Simulation summary

- KNaTa2S6 (potassium sodium tantalum sulfide) in P4/mmm: RPBE (remark: without LO-TO splitting) highest-frequency Γ mode without LO–TO splitting 412 cm^-1